Simulation summary

optB88-vdW//rev-vdW-DF2 run on the reaction Ru(cyclo[CH2CHCHCHCHCH])* → Ru* + cyclo[CH2CHCHCHCHCH]* on Ru(0001) precovered with 3.9 CO per nm², 1.02 nm² cell (remark: the same calculation in rev-vdW-DF2 missed its lab check on clean surfaces' barriers; the clean surface's value is doubtful; DFT didn't follow the whole path; it binds differently on the clean surface) finished: energy of the transition state less that on the clean surface, both relative to the gas = 0.05 eV
r2SCAN+rVV10//rev-vdW-DF2 run on reaction Ir(C2H4)2(Cp)* → Ir(C2H4)(Cp)* + C2H4* on Ir(111) precovered with 5.6 CO per nm², surface cell area 1.61 nm² (remark: the same calculation in rev-vdW-DF2 missed its lab check on clean surfaces' barriers; DFT didn't follow the whole path; the clean surface's value is doubtful; it binds differently on the clean surface) finished: energy of the transition state less that on the clean surface, both relative to the gas = 0.08 eV
optB88-vdW//rev-vdW-DF2 run on fluorine-assisted activation H2* + F* → HF* + H* on Rh(111) precovered with 11.9 F per nm², surface cell area 1.01 nm² (remark: the same calculation in rev-vdW-DF2 missed its lab check on clean surfaces' barriers; it binds differently on the clean surface) finished: energy of the transition state less that on the clean surface, both relative to the gas = 1.59 eV
RPBE//rev-vdW-DF2 run on reaction CH3CH2OH* → CH2CH2OH* + H* on Mo(110) with 1.1 toluene per nm² preadsorbed, surface cell area 1.75 nm² (remark: the clean surface's cell may differ in width) finished: energy of the transition state less that on the clean surface, both relative to the gas = 0.12 eV